{"formula": "gold niobium sulfide AuNbS2", "sg": "P-6m2", "case": "197Au Mössbauer parameters", "xc": "r2SCAN", "ΔE_Q(Au) [mm/s]": -4.36, "electric field gradient V_zz at Au [×10²¹ V/m²]": -41.1, "asymmetry parameter of the electric field gradient at Au": 0.00}
{"formula": "calcium magnesium telluride Ca5MgTe6", "sg": "C2/m", "case": "Mn_Mg defect, in the growth that favours it most", "xc": "r2SCAN+rVV10 with HSE06 band edges", "defect formation energy at the valence band maximum (q = +2) [eV]": 0.69, "defect formation energy at the valence band maximum (q = +1) [eV]": 0.27, "defect formation energy at the valence band maximum (q = 0) [eV]": 0.20}
{"formula": "half-Heusler RuNbSb", "case": "V_Sb defect", "xc": "HSE06", "remark": "further charges may be stable", "(+/0) CTL above the VBM [eV]": 0.62, "(+/0) CTL below the CBM [eV]": 0.40, "(0/−) CTL above the VBM [eV]": 0.74, "(0/−) CTL below the CBM [eV]": 0.28}
{"formula": "gurimite (V2Ba3O8)", "case": "W_V defect, in the growth that favours it most", "xc": "r2SCAN with HSE06 band edges", "remark": "further charges may be stable", "E_form (E_F at midgap) [eV]": -1.01}
{"formula": "HoTaO4", "sg": "C2/c", "case": "Mg on Ho's site", "xc": "r2SCAN with HSE06 band edges", "zero-phonon line for electron capture in charge state 0 [eV]": 4.84, "lattice relaxation energy for electron capture by the 0 charge state [eV]": 1.43, "mean phonon energy of the q → q − 1 electron-capture transition with q = 0 [meV]": 44, "lower limit on the Huang–Rhys factor for electron capture by a center of charge 0": 32.6, "classical barrier for nonradiative electron capture in the 0 charge state [eV]": 2.03, "PL peak position for radiative electron capture by the 0 charge state [eV]": 3.41}
{"formula": "CsZn2(BO3)Cl2", "sg": "R32", "case": "at 300 K", "xc": "r2SCAN", "lattice thermal conductivity (κ_l) along [100] [W/(m K)]": 1.1, "lattice thermal conductivity κ_l in the b direction [W/(m K)]": 1.1, "κ_L,c [W/(m K)]": 0.66}
{"formula": "tetragonal NbAs(001) deposited on orthorhombic BaI2(100)", "xc": "r2SCAN+rVV10 with HSE06 band edges", "remark": "this method failed a lab check: a barrier's change between two metals on one substrate", "n-type Schottky barrier height [eV]": 1.42}
{"formula": "niobium vanadium copper germanide NbVCu2Ge4", "sg": "P4mm", "xc": "r2SCAN + SOC", "magnetic anisotropy constant K [MJ/m³]": -0.022, "magnetic anisotropy energy (MAE) [meV per magnetic atom]": -0.016}
{"formula": "sodium chromium titanium sulfide NaCrTiS4", "sg": "Cm", "xc": "r2SCAN + SOC", "Cr orbital moment for magnetization along the b axis [μB]": -0.014, "local orbital moment on Cr with [1 0 −0.44] as the spin quantisation axis [μB]": -0.017}
{"formula": "radium gadolinium gold selenide RaGdAuSe3", "sg": "Cmcm", "case": "197Au Mössbauer parameters", "xc": "r2SCAN+rVV10", "ΔE_Q(Au) [mm/s]": -0.97, "electric field gradient V_zz at Au [×10²¹ V/m²]": -8.45, "asymmetry parameter of the electric field gradient at Au": 0.71}
{"formula": "ScPt2Cu intermetallic", "sg": "Pmmm", "xc": "r2SCAN", "electric field gradient V_zz at Pt [×10²¹ V/m²]": -14.0, "asymmetry parameter of the electric field gradient at Pt": 0.97}
{"formula": "Cu5AuZn7", "sg": "Imm2", "case": "197Au Mössbauer spectrum", "xc": "r2SCAN", "ΔE_Q(Au) [mm/s]": 0.45, "electric field gradient V_zz at Au [×10²¹ V/m²]": 4.22, "asymmetry parameter of the electric field gradient at Au": 0.04}
{"formula": "BiAgSeS", "sg": "P6_3mc", "xc": "GW (G₀W₀@r2SCAN)", "calculated minimum vertical gap between the valence and conduction bands [eV]": 1.65, "calculated band-gap energy (incl. SOC) [eV]": 1.01, "calculated minimum direct band gap with spin-orbit coupling [eV]": 1.15}
{"formula": "tetragonal MnLiO2", "sg": "I4_1/amd", "xc": "r2SCAN", "Θ_CW [K]": -333}
{"formula": "V3Zn intermetallic", "sg": "Cmmm", "xc": "r2SCAN", "elastic stiffness constant C13 [GPa]": 40.4}
{"formula": "Ba4PdAg intermetallic", "sg": "C2/c", "xc": "r2SCAN+rVV10", "electric field gradient V_zz at Pd [×10²¹ V/m²]": 0.83, "asymmetry parameter of the electric field gradient at Pd": 0.68, "magnitude of the Pd quadrupole coupling constant [MHz]": 13.3, "Pd NQR frequency ν_NQR (highest line) [MHz]": 3.70, "electric field gradient V_zz at Ag [×10²¹ V/m²]": 1.82, "asymmetry parameter of the electric field gradient at Ag": 0.51}
{"formula": "AuSr6As2N", "sg": "P2_1/c", "case": "197Au Mössbauer parameters", "xc": "r2SCAN+rVV10", "ΔE_Q(Au) [mm/s]": -5.17, "electric field gradient V_zz at Au [×10²¹ V/m²]": -48.5, "asymmetry parameter of the electric field gradient at Au": 0.17}
{"formula": "PuS2Cl2", "sg": "C2/m", "xc": "r2SCAN+rVV10 shifted to the HSE06 gap", "calculated absorption onset relative to the band gap [eV]": 0.18, "direct-transition absorption coefficient α(589 nm) [per μm]": 24}
{"formula": "Ba2P", "sg": "Cmce", "xc": "r2SCAN+rVV10", "d_NN(Ba–P) [Å]": 3.16}
{"formula": "YCoZn2 intermetallic", "sg": "Cmcm", "xc": "r2SCAN + SOC", "Co orbital moment for magnetization along the b axis [μB]": 0.076}
{"formula": "calcium bismuth zirconium oxide Ca2BiZrO6", "sg": "R3", "xc": "r2SCAN", "electric field gradient V_zz at Bi [×10²¹ V/m²]": 6.81, "asymmetry parameter of the electric field gradient at Bi": 0.00, "magnitude of the Bi quadrupole coupling constant [MHz]": 69.5, "Bi NQR frequency ν_NQR (highest line) [MHz]": 11.6, "electric field gradient V_zz at Zr [×10²¹ V/m²]": 2.45, "asymmetry parameter of the electric field gradient at Zr": 0.00}
{"formula": "LaPt2Sn intermetallic", "sg": "P6_3/mmc", "xc": "r2SCAN", "electric field gradient V_zz at Pt [×10²¹ V/m²]": 9.69, "asymmetry parameter of the electric field gradient at Pt": 0.00}
{"formula": "Hg4SiSe6", "sg": "Cc", "xc": "r2SCAN+rVV10", "asymmetry parameter of the electric field gradient at Si": 0.16}
{"formula": "CrNi2Rh5 intermetallic", "sg": "I4/mmm", "xc": "r2SCAN + SOC", "magnetic anisotropy constant K [MJ/m³]": 1.24, "magnetic anisotropy energy (MAE) [meV per magnetic atom]": 0.27}
{"formula": "V2RuRh intermetallic", "sg": "Amm2", "xc": "r2SCAN + SOC", "magnetic anisotropy energy (MAE) [meV per magnetic atom]": 0.035}
{"formula": "strontium iridium oxide Sr2Ir3O9", "sg": "I23", "xc": "r2SCAN", "N(E_F) with SOC [per eV per atom]": 0.34}
{"formula": "moganite-type AlPO4", "case": "at 300 K", "xc": "r2SCAN", "median heat-carrier speed in the most thermally conductive direction [km/s]": 2.7, "median relaxation time of heat-carrying phonons along the highest-κ direction [ps]": 11}
{"formula": "SnP2O7", "sg": "P2_1/c", "xc": "r2SCAN", "RMS atomic displacement (Sn, a axis, 298 K) [Å]": 0.067, "√⟨u_b²⟩ of Sn at 298 K [Å]": 0.067, "rms thermal displacement of Sn atoms parallel to c at 298 K [Å]": 0.073, "RMS atomic displacement (P, a axis, 298 K) [Å]": 0.074, "√⟨u_b²⟩ of P at 298 K [Å]": 0.071, "rms thermal displacement of P atoms parallel to c at 298 K [Å]": 0.068}
{"formula": "silver copper zinc fluoride AgCuZnF6", "sg": "P-31c", "case": "at 300 K", "xc": "r2SCAN", "50% thermal conductivity accumulation frequency [1/cm]": 50, "90% thermal conductivity accumulation frequency [1/cm]": 146}
{"formula": "TaSrO2N", "sg": "Cc", "xc": "r2SCAN", "RMS atomic displacement (Sr, a axis, 298 K) [Å]": 0.087, "√⟨u_b²⟩ of Sr at 298 K [Å]": 0.080, "rms thermal displacement of Sr atoms parallel to c at 298 K [Å]": 0.086, "RMS atomic displacement (Ta, a axis, 298 K) [Å]": 0.052, "√⟨u_b²⟩ of Ta at 298 K [Å]": 0.054, "rms thermal displacement of Ta atoms parallel to c at 298 K [Å]": 0.054}
{"formula": "MnAl3 intermetallic", "sg": "Pnma", "xc": "r2SCAN", "E_f [eV per atom]": -0.13, "experiment": "MnAl3 (phase not stated): formation enthalpy -15.3 kcal/mol (298 K)"}
{"formula": "silver cobalt fluoride Ag5CoF8", "sg": "I-4", "xc": "r2SCAN+U shifted to the HSE06 gap", "n(589 nm)": 1.55}